Simulation summary

compound; space group; functional; result
CaY3Mg4; P4/mmm, #123; r²SCAN; "magnetisation μ0M 0.020 T; spin polarization at EF -3 %"
Mn2CrGeS6; R3, #146; r²SCAN; "magnetisation μ0M 0.67 T; spin polarization at EF 41 %"
Ca2TiNi3As4; P-4m2, #115; r²SCAN; "magnetisation μ0M 0.022 T; spin polarization at EF 42 %"
Tl3Cr2PaSe6; C2/m, #12; r²SCAN+rVV10; "magnetisation μ0M 0.31 T; spin polarization at EF 100 %"
CrIrBe4; F-43m, #216; r²SCAN; "magnetisation μ0M 0.61 T; spin polarization at EF 98 %"
La3Y2Pd2; C2/m, #12; r²SCAN; "magnetisation μ0M 0.026 T; spin polarization at EF 0.0 %"
NaPdF6; R-3; r²SCAN; "magnetisation μ0M 0.11 T; spin polarization at EF -100 %"
InCrSbO6; P42nm, #102; r²SCAN+U; magnetisation μ0M 0.23 T
Sc6CoIn2; P-62m; r²SCAN; "magnetisation μ0M 0.17 T; spin polarization at EF 79 %"
La2Ni3RuSb4; P-4m2, #115; r²SCAN; "magnetisation μ0M 0.059 T; spin polarization at EF 6 %"
Rb3Pa2PuO9; P-3m1, #164; r²SCAN; magnetisation μ0M 0.14 T
Cr2Co5Ir; Amm2; r²SCAN; "magnetisation μ0M 0.29 T; spin polarization at EF -50 %"
LiCaTiF6; Cc, #9; r²SCAN+U; magnetisation μ0M 0.10 T
MnBr2Cl; Pnna, #52; r²SCAN+U+rVV10; "magnetisation μ0M 0.46 T; spin polarization at EF 100 %"
La4In3Sn; Pmm2, #25; r²SCAN; "magnetisation μ0M 0.071 T; spin polarization at EF 36 %"
NiCoSe2; P-4m2, #115; r²SCAN+rVV10; "magnetisation μ0M 0.012 T; spin polarization at EF 13 %"
PdPt7Cu4; P-3m1, #164; r²SCAN; "magnetisation μ0M 0.041 T; spin polarization at EF -9 %"
Pt5Au; P4/mmm, #123; r²SCAN; "magnetisation μ0M 0.19 T; spin polarization at EF -13 %"
MgTiCo4; F-43m, #216; r²SCAN; "magnetisation μ0M 0.79 T; spin polarization at EF -51 %"
MgMnTaO6; P42nm, #102; r²SCAN+U; "magnetisation μ0M 0.24 T; spin polarization at EF 100 %"
Na3Pu4O12; P-1, #2; r²SCAN; magnetisation μ0M 0.21 T
Zr4Co3Rh; Pm, #6; r²SCAN; "magnetisation μ0M 0.012 T; spin polarization at EF -3 %"
SrRh2Ga2B; P4/mmm, #123; r²SCAN; "magnetisation μ0M 0.039 T; spin polarization at EF 48 %"
BaEuMgTe3; Cmcm, #63; r²SCAN+rVV10; "magnetisation μ0M 0.38 T; spin polarization at EF 93 %"